compound; space group; case; theory; result
Lu2Cd3Sn3; R-3m; wavelength: 633, thickness: 10; r2SCAN meta-GGA; "smallest eigenvalue of the plasma frequency tensor 4.94 eV; second-highest principal plasma energy divided by the highest 1; reflectance at 633 nm 70 %; plasmonic FOM (−Re ε/Im ε) at 633 nm 0.48; CIELAB L* 87; a* (+ red, − green) -2"
ordered SrCd0.5Zn1.5; P-6m2, #187; wavelength: 555, thickness: 10; DFT (PBEsol); "smallest eigenvalue of the plasma frequency tensor 5.04 eV; second-highest principal plasma energy divided by the highest 1; reflectance at 555 nm 68 %; plasmonic FOM (−Re ε/Im ε) at 555 nm 1.38; CIELAB L* 86; a* (+ red, − green) -6"
Y2SeI2; P-3m1, #164; wavelength: 440, thickness: 10; r2SCAN+rVV10; "smallest eigenvalue of the plasma frequency tensor 0.24 eV; reflectance at 440 nm 32 %; plasmonic FOM (−Re ε/Im ε) at 440 nm 0.48; CIELAB L* 58; a* (+ red, − green) 10; yellowness (b*) -7"
CsRbAu; Cmcm, #63; -; r2SCAN meta-GGA; "smallest eigenvalue of the plasma frequency tensor 1.75 eV; solar absorptivity of a planar surface 69 %; T_vis (daylight, 200 nm thick film) 2 %; second-highest principal plasma energy divided by the highest 0.79"